Calculated properties

nitrogen-doped polar orthorhombic HfO₂ (space group Pca2_1), N on 9.38% of anion sites, compensating V_O on 4.69% of O sites, zero stress, Hf₃₂O₅₅N₆ supercell, single domain, axis 1 ∥ long axis, axis 3 ∥ P (fluorite reference) by HSE06 (remark: not checked against measurements; the polar phase is strongly distorted) -> piezoelectric constant e33 -0.22 C/m², piezoelectric constant e31 -1.07 C/m², piezoelectric constant e32 -0.89 C/m², piezoelectric constant e15 -0.06 C/m², piezoelectric constant e24 0.62 C/m²
Hf₀.₅Zr₀.₅O₂:Al (Pca2₁, 12.5% cation-site substitution, 3.12% of O sites vacant for charge balance), zero stress, single Hf₁₄Zr₁₄Al₄O₆₂ SQS, single domain, axis 1 ∥ long axis, axis 3 ∥ P (fluorite reference) by r2SCAN+rVV10 (remark: not checked against measurements; the polar phase is strongly distorted; a more distorted form of the stress-free polar phase is lower; linear only in small strains) -> piezoelectric constant e33 -3.07 C/m², piezoelectric constant e31 -1.20 C/m², piezoelectric constant e32 -1.51 C/m², piezoelectric constant e15 -0.04 C/m², piezoelectric constant e24 0.73 C/m²
Ca/Si co-substituted wurtzite Al₀.₆₇Sc₀.₃₃N with cation-site fractions of 8.33% Ca and 8.33% Si, zero pressure, one Al₂₄Sc₁₆Si₄Ca₄N₄₈ SQS, single-domain state by HSE06 (remark: not checked against measurements) -> piezoelectric constant e33 2.38 C/m², piezoelectric constant e31 -0.63 C/m², piezoelectric constant e15 -0.25 C/m², piezoelectric constant e31,f of a clamped film -2.17 C/m²
polar orthorhombic (Pca21) ZrO2, (001) film at -3% biaxial strain, single domain, axis 1 the long one and 3 along the polarization as counted from fluorite by r2SCAN+rVV10 (remark: not checked against measurements; functionals disagree widely) -> piezoelectric constant e33 -0.60 C/m²
Hf₀.₅Zr₀.₅O₂ (polar orthorhombic, No. 29) doped with Y on 3.12% of cation sites and H on 1.56% of anion sites, zero stress, single Zr₁₆Hf₁₅YO₆₃H SQS, single domain, axis 1 ∥ long axis, axis 3 ∥ P (fluorite reference) by LDA (remark: not checked against measurements) -> piezoelectric constant e33 -1.59 C/m², piezoelectric constant e31 -1.13 C/m², piezoelectric constant e32 -1.50 C/m², piezoelectric constant e15 -0.14 C/m², piezoelectric constant e24 0.72 C/m²
polar orthorhombic (Pca21) ZrO2 with Ti on 12.5% of the cation sites, (001) film at -2% biaxial strain, one quasi-random Zr28Ti4O64 cell, single domain, axis 1 the long one and 3 along the polarization as counted from fluorite by r2SCAN+rVV10 (remark: not checked against measurements) -> piezoelectric constant e33 -1.15 C/m², piezoelectric constant e31 -1.68 C/m², piezoelectric constant e32 -2.49 C/m², piezoelectric constant e15 -0.23 C/m², piezoelectric constant e24 0.95 C/m²
Mg/Zr co-substituted wurtzite AlN with cation-site fractions of 8.33% Mg and 8.33% Zr, (0001) film, +2% biaxial strain, one Al₄₀Mg₄Zr₄N₄₈ SQS, single-domain by LDA (remark: not checked against measurements) -> piezoelectric constant e33 2.70 C/m², piezoelectric constant e31 -0.65 C/m², piezoelectric constant e15 -0.22 C/m², piezoelectric constant e31,f of a clamped film -2.06 C/m²
Hf₀.₅Zr₀.₅O₂:Y (Pca2₁, 6.25% cation-site substitution, 1.56% of O sites vacant for charge balance), one Hf₁₅Zr₁₅Y₂O₆₃ quasi-random supercell as a single-domain (001) film, equibiaxial strain of -1%, Voigt axes set with 1 on the long axis and 3 on the polarization vector counted from the fluorite structure by PBEsol (remark: not checked against measurements) -> piezoelectric constant e33 -1.06 C/m², piezoelectric constant e31 -0.82 C/m², piezoelectric constant e32 -1.48 C/m², piezoelectric constant e15 -0.07 C/m², piezoelectric constant e24 0.77 C/m²
Ca/Ti co-substituted wurtzite AlN with cation-site fractions of 25% Ca and 25% Ti, zero pressure, one Al₂₄Ca₁₂Ti₁₂N₄₈ SQS, single-domain state by r2SCAN (remark: not checked against measurements) -> piezoelectric constant e33 1.73 C/m², piezoelectric constant e31 -0.52 C/m², piezoelectric constant e15 -0.26 C/m², piezoelectric constant e31,f of a clamped film -1.51 C/m²
Ca/Zr co-substituted wurtzite AlN with cation-site fractions of 16.7% Ca and 16.7% Zr, (0001) film, 0% biaxial strain, one Al₃₂Ca₈Zr₈N₄₈ SQS, single-domain by r2SCAN (remark: not checked against measurements) -> piezoelectric constant e33 1.67 C/m², piezoelectric constant e31 -0.75 C/m², piezoelectric constant e15 -0.31 C/m², piezoelectric constant e31,f of a clamped film -1.60 C/m²
w-GaN:Sc with Sc at 41.7% of cation sites, located in every other (0001) cation plane, unstrained single-domain Ga₂₈Sc₂₀N₄₈ supercell by LDA (remark: not checked against measurements) -> piezoelectric constant e33 1.53 C/m², piezoelectric constant e31 -0.43 C/m², piezoelectric constant e15 -0.32 C/m², piezoelectric constant e31,f of a clamped film -1.27 C/m²
wurtzite AlN co-doped with Ti on 4.17% of cation sites and C on 4.17% of anion sites, zero pressure, one Al₄₆Ti₂C₂N₄₆ SQS, single-domain state by HSE06 (remark: not checked against measurements) -> piezoelectric constant e33 1.58 C/m², piezoelectric constant e31 -0.58 C/m², piezoelectric constant e15 -0.28 C/m², piezoelectric constant e31,f of a clamped film -1.07 C/m²
wurtzite Al₀.₇₅Sc₀.₂₅N with oxygen substituted on 6.25% of anion sites and a compensating cation-vacancy concentration of 2.08% of cation sites, (0001) film, +2% biaxial strain, one Al₃₅Sc₁₂N₄₅O₃ SQS, single-domain by PBEsol (remark: not checked against measurements) -> piezoelectric constant e33 2.75 C/m², piezoelectric constant e31 -0.60 C/m², piezoelectric constant e15 -0.15 C/m², piezoelectric constant e31,f of a clamped film -2.40 C/m²
Y/Ta co-substituted Pca2₁ HfO₂ (Y on 3.12% of cation sites, Ta on 3.12% of cation sites), zero stress, single Hf₃₀YTaO₆₄ SQS, single domain, axis 1 ∥ long axis, axis 3 ∥ P (fluorite reference) by LDA (remark: not checked against measurements) -> piezoelectric constant e33 -1.49 C/m², piezoelectric constant e31 -1.32 C/m², piezoelectric constant e32 -1.36 C/m², piezoelectric constant e15 -0.16 C/m², piezoelectric constant e24 0.72 C/m²
HfO₂:Ca (Pca2₁, 3.12% cation-site substitution, 1.56% of O sites vacant for charge balance), one Hf₃₁CaO₆₃ quasi-random supercell as a single-domain (001) film, equibiaxial strain of -3%, Voigt axes set with 1 on the long axis and 3 on the polarization vector counted from the fluorite structure by LDA (remark: not checked against measurements; functionals disagree widely) -> piezoelectric constant e33 -0.59 C/m²
Hf₀.₅Zr₀.₅O₂:Gd (Pca2₁, 6.25% cation-site substitution, 1.56% of O sites vacant for charge balance), one Hf₁₅Zr₁₅Gd₂O₆₃ quasi-random supercell as a single-domain (001) film, equibiaxial strain of -2%, Voigt axes set with 1 on the long axis and 3 on the polarization vector counted from the fluorite structure by LDA (remark: not checked against measurements) -> piezoelectric constant e33 -1.19 C/m², piezoelectric constant e31 -0.39 C/m², piezoelectric constant e32 -1.71 C/m², piezoelectric constant e15 0.07 C/m², piezoelectric constant e24 0.87 C/m²
wurtzite Al₀.₇₅Sc₀.₂₅N co-doped with Ca on 4.17% of cation sites and O on 4.17% of anion sites, zero pressure, one Al₃₄Sc₁₂Ca₂N₄₆O₂ SQS, single-domain state by HSE06 (remark: not checked against measurements) -> piezoelectric constant e33 2.24 C/m², piezoelectric constant e31 -0.71 C/m², piezoelectric constant e15 -0.29 C/m², piezoelectric constant e31,f of a clamped film -1.92 C/m²
wurtzite Al0.75Sc0.25N with Ga on 8.33% of the cation sites, (0001) film at +2% biaxial strain, one quasi-random Al32Sc12Ga4N48 cell, single domain by LDA (remark: not checked against measurements) -> piezoelectric constant e33 3.05 C/m², piezoelectric constant e31 -0.71 C/m², piezoelectric constant e15 -0.18 C/m², piezoelectric constant e31,f of a clamped film -2.84 C/m²
ZrO₂:Al (Pca2₁, Al on 6.25% of cation sites, 1.56% of O sites vacant for charge balance), dopants filling adjacent (010) cation planes in turn, zero stress, Zr₃₀Al₂O₆₃ supercell, single domain, axis 1 ∥ long axis, axis 3 ∥ P (fluorite reference) by HSE06 (remark: not checked against measurements) -> piezoelectric constant e33 -1.57 C/m², piezoelectric constant e31 -2.19 C/m², piezoelectric constant e32 -1.70 C/m², piezoelectric constant e15 -0.30 C/m², piezoelectric constant e24 0.74 C/m²
Hf-doped wurtzite AlN with Hf on 6.25% of cation sites and charge-compensating vacancies on 2.08% of cation sites, zero pressure, one Al₄₄Hf₃N₄₈ SQS, single-domain state by r2SCAN+rVV10 (remark: not checked against measurements) -> piezoelectric constant e33 1.71 C/m², piezoelectric constant e31 -0.57 C/m², piezoelectric constant e15 -0.32 C/m², piezoelectric constant e31,f of a clamped film -1.15 C/m²
ZrO₂:Ba (Pca2₁, 3.12% cation-site substitution, 1.56% of O sites vacant for charge balance), one Zr₃₁BaO₆₃ quasi-random supercell as a single-domain (001) film, equibiaxial strain of -1%, Voigt axes set with 1 on the long axis and 3 on the polarization vector counted from the fluorite structure by LDA (remark: not checked against measurements) -> piezoelectric constant e33 -1.59 C/m², piezoelectric constant e31 -0.85 C/m², piezoelectric constant e32 -1.95 C/m², piezoelectric constant e15 -0.08 C/m², piezoelectric constant e24 0.75 C/m²
ZrO₂ in the polar orthorhombic Pca2_1 structure with V replacing 12.5% of the cations and 3.12% of the cation sites left empty for charge compensation, zero stress, single Zr₂₇V₄O₆₄ SQS, single domain, axis 1 ∥ long axis, axis 3 ∥ P (fluorite reference) by HSE06 (remark: not checked against measurements; the polar phase is strongly distorted) -> piezoelectric constant e33 -2.15 C/m², piezoelectric constant e31 -1.83 C/m², piezoelectric constant e32 -3.32 C/m², piezoelectric constant e15 -0.32 C/m², piezoelectric constant e24 0.85 C/m²
ZrO₂:Ba (Pca2₁, 6.25% cation-site substitution, 3.12% of O sites vacant for charge balance), one Zr₃₀Ba₂O₆₂ quasi-random supercell as a single-domain (001) film, equibiaxial strain of 0%, Voigt axes set with 1 on the long axis and 3 on the polarization vector counted from the fluorite structure by r2SCAN+rVV10 (remark: not checked against measurements) -> piezoelectric constant e33 -1.71 C/m², piezoelectric constant e31 -1.60 C/m², piezoelectric constant e32 -2.30 C/m², piezoelectric constant e15 -0.33 C/m², piezoelectric constant e24 0.52 C/m²
Li/Si co-substituted wurtzite AlN with cation-site fractions of 2.08% Li and 4.17% Si, zero pressure, one Al₄₅Si₂LiN₄₈ SQS, single-domain state by r2SCAN (remark: not checked against measurements) -> piezoelectric constant e33 1.47 C/m², piezoelectric constant e31 -0.57 C/m², piezoelectric constant e15 -0.30 C/m², piezoelectric constant e31,f of a clamped film -0.98 C/m²
polar orthorhombic (Pca21) ZrO2 with Se on 6.25% of the anion sites, zero stress, Zr₃₂O₆₀Se₄ supercell, single domain, axis 1 ∥ long axis, axis 3 ∥ P (fluorite reference) by LDA (remark: not checked against measurements) -> piezoelectric constant e33 -2.15 C/m², piezoelectric constant e31 -0.96 C/m², piezoelectric constant e32 -1.06 C/m², piezoelectric constant e15 -0.11 C/m², piezoelectric constant e24 0.28 C/m²
polar orthorhombic (Pca21) Hf0.5Zr0.5O2 with Ge on 18.8% of the cation sites, stress-free, one quasi-random Hf13Zr13Ge6O64 cell, single domain, axis 1 the long one and 3 along the polarization as counted from fluorite by LDA (remark: not checked against measurements) -> piezoelectric constant e33 -1.63 C/m², piezoelectric constant e31 -2.32 C/m², piezoelectric constant e32 -2.04 C/m², piezoelectric constant e15 -0.53 C/m², piezoelectric constant e24 1.22 C/m²
polar orthorhombic (Pca21) HfO2 with uncompensated vacancies on 1.56% of the O sites, (001) film at -2% biaxial strain, Hf32O63 cell, single domain, axis 1 the long one and 3 along the polarization as counted from fluorite by LDA (remark: not checked against measurements) -> piezoelectric constant e33 -1.08 C/m², piezoelectric constant e31 -0.75 C/m², piezoelectric constant e32 -1.42 C/m², piezoelectric constant e15 0.01 C/m², piezoelectric constant e24 0.85 C/m²
polar orthorhombic (Pca21) Hf0.5Zr0.5O2 with La on 3.12% of the cation sites, Ga on 3.12% of the cation sites and compensating vacancies on 1.56% of the O sites, stress-free, one quasi-random Hf15Zr15LaGaO63 cell, single domain, axis 1 the long one and 3 along the polarization as counted from fluorite by r2SCAN (remark: not checked against measurements) -> piezoelectric constant e33 -1.46 C/m², piezoelectric constant e31 -1.65 C/m², piezoelectric constant e32 -1.71 C/m², piezoelectric constant e15 -0.23 C/m², piezoelectric constant e24 0.55 C/m²
wurtzite AlN with Ga on 16.7% of the cation sites and Y on 16.7% of the cation sites, stress-free, one quasi-random Al32Ga8Y8N48 cell, single domain by LDA (remark: not checked against measurements) -> piezoelectric constant e33 1.82 C/m², piezoelectric constant e31 -0.70 C/m², piezoelectric constant e15 -0.42 C/m², piezoelectric constant e31,f of a clamped film -1.47 C/m²
wz-GaN with a cation-site Lu concentration of 41.7%, zero pressure, one Ga₂₈Lu₂₀N₄₈ SQS, single-domain state by HSE06 (remark: not checked against measurements) -> piezoelectric constant e33 1.83 C/m², piezoelectric constant e31 -0.56 C/m², piezoelectric constant e15 -0.26 C/m², piezoelectric constant e31,f of a clamped film -1.67 C/m²
polar orthorhombic (Pca21) ZrO2 with Sc on 12.5% of the cation sites and compensating vacancies on 3.12% of the O sites, stress-free, one quasi-random Zr28Sc4O62 cell, single domain, axis 1 the long one and 3 along the polarization as counted from fluorite by r2SCAN (remark: not checked against measurements; the polar phase is strongly distorted; functionals disagree widely) -> piezoelectric constant e33 -0.40 C/m²
HfO₂:Er (Pca2₁, 6.25% cation-site substitution, 1.56% of O sites vacant for charge balance), one Hf₃₀Er₂O₆₃ quasi-random supercell as a single-domain (111) film, equibiaxial strain of +2%, Voigt axes set with 1 on the long axis and 3 on the polarization vector counted from the fluorite structure by LDA (remark: not checked against measurements) -> piezoelectric constant e33 -1.20 C/m², piezoelectric constant e31 -1.55 C/m², piezoelectric constant e32 -1.43 C/m², piezoelectric constant e15 -0.19 C/m², piezoelectric constant e24 0.75 C/m²